Computed values

When Sc on Si's site next to interstitial F in 4H-SiC [P63mc] (4H polytype, charge 0, on the C site with 4 Si at 1.89 Å and the Si site with 4 C at 1.88 to 1.89 Å, atom: Sc with 1 F at 1.87 Å, 4 C at 2.08 to 2.20 Å and 3 Si at 2.58 to 2.59 Å, part of the defect) is calculated with r²SCAN ΔSCF (remark: such values missed their lab check, which had only other elements), the Sc 2p core-level binding energy shift relative to substitutional Sc on the Si site in charge state -1 is 0.04 eV, the initial-state Sc 2p binding-energy shift with respect to the Sc_Si defect with charge -1 is -0.02 eV and the final-state relaxation contribution to the Sc 2p BE shift (reference: Sc on the Si sublattice at charge -1) is 0.06 eV. We ran r²SCAN ΔSCF on a pair made of interstitial hydrogen and a scandium-for-gallium substitution in α-GaN (charge -1, atom: Sc with 1 H at 1.86 Å and 4 N at 2.08 to 2.14 Å, part of the defect) (remark: such values missed their lab check, which had only other elements) and found that its Sc 2p core-level binding energy shift relative to substitutional Sc on the Ga site in charge state 0 is -0.74 eV, its initial-state Sc 2p binding-energy shift with respect to the Sc_Ga defect with charge 0 is -0.69 eV and its final-state relaxation contribution to the Sc 2p BE shift (reference: Sc on the Ga sublattice at charge 0) is -0.05 eV. When B on Mg's site next to Sc on Mg's site in MgO [Fm-3m] (charge 0, atom: Sc with 6 O at 2.02 to 2.48 Å, part of the defect) is calculated with PBEsol ΔSCF on r²SCAN geometries (remark: such values missed their lab check, which had only other elements; less sure, as charge may have moved towards the hole), the Sc 2p core-level binding energy shift relative to substitutional Sc on the Mg site in charge state +1 is -1.86 eV.